a free-standing (001) film of 2 cation layers cut from polar orthorhombic (Pca21) HfO2, polar axis c, 1×2 cell, with 1 × (O²⁻ added on the positive face and O²⁻ taken off on the negative face) per 52 Å² cell, faces named by its polarization as cut; r2SCAN+rVV10 (remark: not checked against measurements; the film left that phase as it relaxed, and what it became depends on the search; the k-mesh can miss a band edge); ionization potential (IP) on the positive-polarization side: 8.19 eV; ionization energy (IE) at the face with negative polarization charge: 8.19 eV; P+ surface electron affinity: 3.75 eV; χ (P⁻ surface): 3.75 eV; calculated bandgap (counting any surface states): 4.45 eV
freestanding (100)-oriented monoclinic ZrO2 (P21/c) thin film with a thickness of 6 cation layers, 1 O removed per 28 Å² of each surface, with 2 Cl added in place of each; HSE06 on r2SCAN+rVV10 geometries (remark: this method missed its lab check; the k-mesh can miss a band edge); IE from the bulk valence band edge (two-face mean): 9.66 eV
polar o-phase (Pca21) Hf0.5Zr0.5O2 (101) film with 10 layers of metal ions and vacuum on both sides, spontaneous polarization along c, Hf/Zr/Hf/Zr plane sequence, bare slab; one-shot HSE06 on r2SCAN+rVV10 orbitals and geometries (remark: not checked against measurements; the k-mesh can miss a band edge); ionization potential (IP) on the positive-polarization side: 4.71 eV; ionization energy (IE) at the face with negative polarization charge: 7.47 eV; P+ surface electron affinity: 1.45 eV; χ (P⁻ surface): 4.21 eV; calculated bandgap (counting any surface states): 3.26 eV